Computed values

| formula | space group | case | theory | remark | result |
|---|---|---|---|---|---|
| cesium gold chloride (Cs<sub>2</sub>AuCl) | Cmcm, no. 63 | - | r2SCAN+rVV10 | - | average electron effective mass 0.72 m_0 |
| Sc<sub>2</sub>RuPd intermetallic | P4/mmm, no. 123 | at the lattice parameters of Sc<sub>2</sub>RuNi | r2SCAN | doubtful: differences from other cells or methods may come from unequal k-meshes, smearings or other settings; without LO-TO splitting | maximum zone-center phonon frequency (no LO-TO splitting) 352 1/cm |
| InAl4P5 | Imm2 | +2.25% shear strain between [100] and [001] | PBEsol | - | static relative permittivity 11 |
| Te<sub>4</sub>As<sub>3</sub>PI<sub>4</sub> | P3m1, no. 156 | - | DSH | - | calculated E<sub>g</sub> 1.3 eV |
| Al2PSb | R3m | - | HSE06 | - | softest optical mode frequency at q = 0 (negative if unstable) 47.45 1/cm |
| osmium bismuth antimonide (OsBiSb) | Pmn2<sub>1</sub>, no. 31 | - | r2SCAN | - | volume 23 Å^3/atom |
| manganese cobalt germanide (Mn<sub>3</sub>Co<sub>4</sub>Ge) | I4/mmm, no. 139 | - | PBEsol | - | calculated E<sub>g</sub> 0.0 eV |
| tungsten zirconium tantalum germanide (WZrTa<sub>2</sub>Ge<sub>2</sub>) | I4mm, no. 107 | at the lattice parameters of HfZrTa<sub>2</sub>Ge<sub>2</sub> | r2SCAN | - | softest optical mode frequency at q = 0 (negative if unstable) 64.27 1/cm |